Calculated properties

With PBEsol, we obtain for Al₄P₃As (I4̄2m) a volume of 21.0 Å³ per atom.
Calculations on Pt₂GeSi (P4mm) with PBEsol yield a N(E) within ~0.2 eV of EF of 0.160 states/eV per atom and a mean Fermi speed of 7.797 10⁵ m/s.